According to HSE06 hybrid DFT, Vac_Y in cubic yttrium sesquioxide (Ia-3) (charge +2, spin 3/2, on the Y site with 6 O at a mean 2.28 Å, about C2 symmetry, nucleus: Y with 6 O at 2.23 to 2.32 Å, 2.28 Å from the atom with the most spin, mean of 2 alike) (remark: the state is in doubt; the ground state is unsure; the isotropic part lacks core polarization) has a smallest-magnitude principal value of the ⁸⁹Y hyperfine tensor of 1.03 MHz, a ⁸⁹Y hyperfine A-tensor eigenvalue of second-largest magnitude of 1.95 MHz and a ⁸⁹Y principal hyperfine coupling constant (largest in magnitude) of 2.04 MHz. According to r2SCAN meta-GGA, the F-43m phase of GaAs with Cd-for-Ga substitution at 6.25% of the Ga positions (doping level 1.4×10²¹ cm⁻³) (periodic dopants in the neutral charge state, lattice vectors of the r2SCAN-relaxed undoped host, spin-orbit effects omitted) (remark: the same calculation in HSE06 missed its lab check) has a theoretical E_g(charged) − E_g(neutral) for the undoped host with as many holes in jellium of 0.012 eV, a shift of the absorption edge to higher energy in the dopant-free host with the same number of holes in jellium of 0.650 eV, a Drude effective mass of the pure host with as many valence-band holes on a homogeneous negative background of 0.439 m_0 and a ħω_p (unscreened, undoped host with jellium background, equal hole density) of 2.08 eV. At the rev-vdW-DF2 level, the Si-terminated Mo3Si(110) slab with O substituted at one Si site 3.2 Å below the surface (relaxed O position: off-site) shows an O height above the topmost atoms of the clean surface of -2.23 angstrom, an off-center displacement of O of 1.12 angstrom, a d_min(O–Mo) of 1.99 angstrom, a Bader effective charge of O of -1.08 e and a maximal displacement magnitude among host atoms of 0.24 angstrom. According to DD-r²SCAN, Ru_Hf in monoclinic hafnium(IV) oxide (P2_1/c) (net magnetization 2 μB (q = +2), 3 μB (q = +1)) (remark: a lower electronic state was found; the host also self-traps holes; such values missed their lab check) has an E_abs for hole photoemission to the valence band from q = +2 (vertical) of 2.18 eV. According to DFT-LDA, a 3-layer stack of BN in Ab Bc Ab stacking (stacking order: bottom → top, anions: uppercase, doping: symmetric dual gate, carrier temperature: 300 K, geometry: fixed) (remark: not checked against measurements) has a fraction of holes in layer 1 from the bottom at p = 0.3×10¹³ cm⁻² of 0.46, a fraction of holes in layer 2 from the bottom at p = 0.3×10¹³ cm⁻² of 0.08 and a fraction of holes in layer 3 from the bottom at p = 0.3×10¹³ cm⁻² of 0.46. At the HSE06 on r²SCAN+rVV10 geometries level, ZrO2 in the antipolar Pbca structure, dual-substituted on the cation sublattice with 6.25% Y and 6.25% Ta (epitaxially strained to the (001) plane of the polar phase at -2% biaxial strain, in its own lowest-energy orientation, single Zr28Y2Ta2O64 SQS) (remark: not checked against measurements) shows a theoretical band-gap energy (counting any defect levels) of 5.20 eV. According to ωB97M(2)//PBE0-D3(BJ), the gas-phase reaction ZnCl(OEt) → ZnCl + OEt (remark: not checked against measurements) has a bond dissociation enthalpy, ΔH_298 of 349.3 kJ/mol. At the LAK on r²SCAN geometries level, a Zn atom (neighbours O at 1.86, 1.91, 1.98 and 2.09 Å; H at 1.81 Å; nearest metal In at 2.90 Å; 1.81 Å from the defect) at interstitial H (charge 0; as H on metal; nearest metals Zn at 1.8 Å, In at 2.0 Å, Zn at 2.8 Å, Zn at 2.9 Å and Zn at 3.0 Å) in amorphous indium zinc oxide with an atomic In:Zn ratio of 1:5 (remark: a learned potential made the glass; the structure isn't a minimum in HSE06; the isotropic part lacks core polarization; this form is never the stable one in HSE06) shows a ⁶⁷Zn isotropic hf coupling of -51.8 MHz, a smallest-magnitude principal value of the ⁶⁷Zn hyperfine tensor of -36.8 MHz, an intermediate-magnitude principal value of the ⁶⁷Zn hyperfine tensor of -51.2 MHz and a largest-magnitude principal value of the ⁶⁷Zn hyperfine tensor of -67.3 MHz. At the ωB97M-V/SMD//B3LYP-D4 with no outer waters level, [Cu(NH3)(H2O)2]+ in water (distorted T-shaped, singlet) shows an ε_HOMO of -8.848 eV, an E(LUMO) (may correspond to a diffuse state) of 0.523 eV, a solvation free energy (continuum model) of -269.2 kJ/mol and a total dipole moment (COM origin) of 1.20 D. According to ωB97X-D3(BJ), gaseous W(vinyl)Cl5⁺ (doublet, rearranged, cation of: pentachloro(vinyl)tungsten) has a Hirshfeld charge on W of 0.56 e, an algebraically smallest Hirshfeld charge of an individual chlorine atom of 0.01 e, a highest Hirshfeld charge on any Cl atom of 0.15 e, a Hirshfeld N_α − N_β for the W atom of 0.73, a lowest Hirshfeld spin population on a single Cl atom of 0.01 and a maximum Hirshfeld spin population on a single Cl atom of 0.10. At the PBE0-D3(BJ)//ωB97X-D3(BJ) level, the gas-phase dissociative ionization e⁻ + Ti(vinyl)(OMe)3 → Ti(OMe)3 + C2H3⁺ + 2 e⁻ (remark: not checked against measurements) shows a thermochemical onset at 0 K of 11.38 eV. According to r²SCAN+rVV10, one CO molecule in methyl-terminated OSG (SiCOH) with Me/Si ≈ 0.67 (Si27C18O45H54 cell) (at the limiting aperture of a single model cell, centered 2.22 Å from the closest atom of the undeformed glass, with a nearest contact of 2.38 Å from diffusant C to network H) (remark: the glass is a bond-switching model; a lower path may be missing; the top is approximate, as no saddle converged) has a distance covered in the barrier-crossing hop of 2.1 angstrom, a maximum net displacement of a glass atom in the jump over the barrier of 1.7 angstrom, an E_m of that single hop from its higher-energy site (coarser settings) of 0.06 eV and a hopping barrier for that one jump from its deeper minimum, using coarser settings of 0.09 eV. According to HSE06 on r²SCAN geometries, an H atom (of a hydroxyl; nearest O at 1.025 and 1.43 Å; its O has Ga at 1.81 Å (which has 4 O), In at 2.09 Å (5 O)) at an O vacancy holding two H (charge +2; as one H on metal and a hydroxyl; the missing O was bonded to 1 Ga and 3 Zn; nearest metals Zn at 1.8 Å, Zn at 1.9 Å, Zn at 2.1 Å, Ga at 2.4 Å and In at 3.4 Å) in amorphous In-Ga-Zn oxide (In:Ga:Zn = 1:2:1) (remark: such values missed their lab check, which had only other elements; a learned potential made the glass) has a ²H C_Q of 0.137 MHz and an EFG tensor asymmetry of 0.15. According to HSE06 hybrid DFT, Mg on In's site near the interface of amorphous Al2O3 on bixbyite In2O3(001) (3.8 Å into the bixbyite In2O3 from interface 1) (remark: one site in one model; shallow levels aren't counted) has an energetically favored charge state for a Fermi energy at the top of the bixbyite In2O3 valence band of 1 e and a stable defect charge at E_F − E_VBM = E_g in bixbyite In2O3 of -1 e. According to LC-ωPBE-D3(BJ)/SMD//B3LYP-D4, the aqueous cleavage of the Si-O bond of Si(OH)-O at a corner of the cube Si8O12, whose other corners bear H (a cluster model of SiO2) by H3PO4 (3 additional explicit water molecules, 1 M etchant, associative mechanism) (remark: this method missed its lab check; the change with temperature is unreliable) has a lg(k/s⁻¹) per bond from Eyring theory at 80 °C and c(etchant) = 1 mol/L of -0.1 and a lg(k/s⁻¹) per bond from Eyring theory at 160 °C and c(etchant) = 1 mol/L of 0.3. According to harmonic transition-state theory on optB88-vdW//rev-vdW-DF2, the reaction Mo(PhEt)2* → Mo(PhEt)* + PhEt* on Mo(110) precovered with 4.6 H per nm² (1.75 nm² cell, PhEt: ethylbenzene) (remark: the same calculation in rev-vdW-DF2 missed its lab check on clean surfaces' barriers; the path may rise further; only an estimate, as no saddle converged; may be too fast, as any rise to the separated fragments isn't counted) has a log10 k_fwd (s⁻¹) at 200 °C of 0.6, a log10 k_fwd (s⁻¹) at 300 °C of 2.6 and a log10 k_fwd (s⁻¹) at 400 °C of 3.9.